Calculated properties

PBEsol run on monoclinic AlAuSeS (space group P2) finished: bulk elastic modulus = 73 GPa
PBEsol run on tetragonal CuAuV3 (space group I4mm) finished: volume per atom = 13 A^3/atom
HISS run on tetragonal Nb2WSi2 (space group P4/mbm) finished: volume per atom = 15 A^3/atom
WC run on Li2PdSb (space group F-43m) finished: volume per atom = 16 A^3/atom
PBEsol run on cubic AlPt2V (space group Fm-3m) finished: ΔHf = -0.6 eV/atom
PBEsol run on hexagonal titanium monoxide (space group P-62m), +3% (0001) biaxial strain finished: lowest zone-center optical phonon frequency (negative if imaginary) = 246.8 cm⁻¹
MEAM (force field) run on 27R-SiC (space group R3m), +3% uniaxial strain along [1-100], other dimensions held finished: lowest zone-center optical phonon frequency (negative if imaginary) = 70.62 cm⁻¹
PET-MAD-S 1.6 (machine-learned potential) run on orthorhombic Rh5Mo3 (space group Amm2) finished: lowest zone-center optical phonon frequency (negative if imaginary) = 106.0 cm⁻¹
SCAN run on trigonal GaInPSb (space group P3m1), +6.75% shear, axes [0001] and [1-100] (remark: doubtful: the gap is so narrow that the bands may be crossed or inverted) finished: calculated Eg = 0.1 eV
LDA run on MgHfZrPd (space group P4mm) finished: D(E) averaged from about 0.4 eV below to about 0.4 eV above EF = 0.616 states/eV per atom
PET-OMAD-S (machine-learned potential) run on orthorhombic CuTiZr (space group Imma) finished: G_Hill = 34.28 GPa, isotropic Young's modulus in the Voigt–Reuss–Hill (VRH) scheme = 92.89 GPa, Poisson's ratio (Hill) = 0.355, longitudinal wave speed cL in a polycrystal = 4.749 km/s, transverse wave speed cT in a polycrystalline solid = 2.251 km/s, Debye temperature from elastic constants = 295.7 K
vdW-DF3-opt2 run on B2 ruthenium aluminide, +1.5% (110) biaxial strain, out-of-plane dimension fixed finished: D(E) averaged from about 0.2 eV below to about 0.2 eV above EF = 0.832 states/eV per atom, mean Fermi speed = 5.350 10⁵ m/s, E_strained − E_unstrained = 9.019 meV atom⁻¹, avg. in-plane stress (+ = tension) = 6.928 GPa
WC run on orthorhombic CuTi5 (space group Cmmm) finished: calculated Eg = 0.0 eV
HSE06 run on monoclinic Cs2HSeI (space group P21/m) finished: calculated Eg = 4.1 eV
rMS-RPBEl run on tetragonal AlGaCu2Se4 (space group I-42m) finished: average electron effective mass = 0.08 m_0
SOGGA run on Ba3W2O9 (space group R-3m) finished: ΔHf = -2.7 eV/atom